Calculated properties

Within GGA-PBEsol, HfRhPb (Pnma) (+1.5% uniaxial strain along [100], other dimensions held) is found to have an average DOS within approximately ±0.4 eV of the Fermi level of 0.559 states/eV per atom, a strain energy of 1.480 meV atom⁻¹ and a σ (uniaxial, tension positive) of 1.716 GPa.
Within HSE06, Sc6Co3AsP2 (C2, monoclinic) (at 10 GPa) is found to have an average DOS within approximately ±0.4 eV of the Fermi level of 0.347 states/eV per atom.
Mg2Al2FeS6 (C2/m) was studied in SCAN, where its average DOS within approximately ±0.4 eV of the Fermi level equals 0.236 states/eV per atom, its spin polarisation in the vicinity of the Fermi level equals -99.39 % and its maximum site-projected spin moment equals 3.488 Bohr magnetons.
Within HSE06, ordered Hf2.5Ti0.5Rh4In (P2/m, monoclinic) is found to have an average DOS within approximately ±0.4 eV of the Fermi level of 0.492 states/eV per atom.
Within HSE06, Cr5B3 (I4/mcm) (+1.5% biaxial strain in the (001) plane, other dimensions held) is found to have an average DOS within approximately ±0.4 eV of the Fermi level of 0.529 states/eV per atom, a strain energy of 9.475 meV atom⁻¹ and a ⟨σ∥⟩ (tension positive) of 11.02 GPa.
Within r²SCAN, TiVRh (P2/c) (at 10 GPa) is found to have an average DOS within approximately ±0.4 eV of the Fermi level of 0.924 states/eV per atom.
Within r²SCAN, Cu2C3S3 (P-1, triclinic) (at 12 GPa) is found to have an average DOS within approximately ±0.4 eV of the Fermi level of 0.273 states/eV per atom.
Within SOGGA, ordered MnTe0.375Se0.625 (Cm, monoclinic) (remark: not the ground state) is found to have an average DOS within approximately ±0.4 eV of the Fermi level of 0.916 states/eV per atom, a spin polarisation in the vicinity of the Fermi level of -11.66 % and a maximum site-projected spin moment of 3.073 Bohr magnetons.
Hf4CN3 (C2/c) was studied in optB88-vdW, where its average DOS within approximately ±0.4 eV of the Fermi level equals 0.267 states/eV per atom.
Within r²SCAN, Y2Mo2O7 (Fd-3m) (-0.8% uniaxial strain along [001]) is found to have an average DOS within approximately ±0.4 eV of the Fermi level of 0.220 states/eV per atom, a spin polarisation in the vicinity of the Fermi level of 99.96 %, a maximum site-projected spin moment of 1.762 Bohr magnetons, a strain energy of 0.649 meV atom⁻¹ and a σ (uniaxial, tension positive) of -2.016 GPa.
FeSi5 (iron silicide) (I4/mcm, tetragonal) (-2% biaxial strain in the (001) plane) was studied in AM05, where its average DOS within approximately ±0.4 eV of the Fermi level equals 0.485 states/eV per atom.
Within r²SCAN+D3(BJ), ordered ZrS0.5Se1.25Te0.25 (P3m1, trigonal) is found to have an average DOS within approximately ±0.4 eV of the Fermi level of 0.199 states/eV per atom.
Within HSE06, CoNi2Sb8 (cobalt nickel antimonide) (P-1, triclinic) is found to have an average DOS within approximately ±0.4 eV of the Fermi level of 0.351 states/eV per atom.
MnP-type IrSi was studied in r²SCAN, where its average DOS within approximately ±0.4 eV of the Fermi level equals 0.415 states/eV per atom.
ordered Hf0.25Zr1.75BN (Cm, monoclinic) was studied in r²SCAN, where its average DOS within approximately ±0.4 eV of the Fermi level equals 0.278 states/eV per atom.
Within HSE06, intermetallic TiCu3Al8 (C222, orthorhombic) (at 3 GPa) is found to have an average DOS within approximately ±0.4 eV of the Fermi level of 0.282 states/eV per atom.
TiNb3Co8 (P3m1) was studied in r²SCAN (remark: doubtful), where its average DOS within approximately ±0.4 eV of the Fermi level equals 1.284 states/eV per atom, its spin polarisation in the vicinity of the Fermi level equals -17.79 % and its maximum site-projected spin moment equals 1.500 Bohr magnetons.
Within GGA-PBEsol, CaTa7O9 (P4/mmm) (on the lattice of BaTa7O9) is found to have an average DOS within approximately ±0.4 eV of the Fermi level of 0.230 states/eV per atom, a polycrystalline shear modulus in the Voigt-Reuss-Hill approximation of 113.3 GPa, an E_VRH of 288.6 GPa, an elastic stiffness coefficient c11 of 513.6 GPa, an elastic stiffness coefficient c12 of 96.01 GPa and an elastic stiffness coefficient c13 of 91.86 GPa.
ordered Ni3Sn0.25Si0.75 (P4/mmm, tetragonal) was studied in WC, where its average DOS within approximately ±0.4 eV of the Fermi level equals 0.660 states/eV per atom.
Hf2Zr2NbS10 (P3m1) (+1% biaxial strain in the (0001) plane) was studied in r²SCAN+D3(BJ), where its average DOS within approximately ±0.4 eV of the Fermi level equals 0.193 states/eV per atom, its strain energy equals 2.231 meV atom⁻¹ and its ⟨σ∥⟩ (tension positive) equals 1.714 GPa.
Within TASK, TiMo3Se6Te2 (Imm2, orthorhombic) (at 8 GPa) is found to have an average DOS within approximately ±0.4 eV of the Fermi level of 0.343 states/eV per atom.
C8H6N2O2Te4 (P-1) was studied in HSE06+D3(BJ), where its average DOS within approximately ±0.4 eV of the Fermi level equals 0.064 states/eV per atom.
Within HSEsol, Nb10W (C2/m) is found to have an average DOS within approximately ±0.4 eV of the Fermi level of 1.030 states/eV per atom.
VMo2PtTe8 (P2/m) was studied in rev-vdW-DF2, where its average DOS within approximately ±0.4 eV of the Fermi level equals 0.654 states/eV per atom, its spin polarisation in the vicinity of the Fermi level equals 17.87 % and its maximum site-projected spin moment equals 1.518 Bohr magnetons.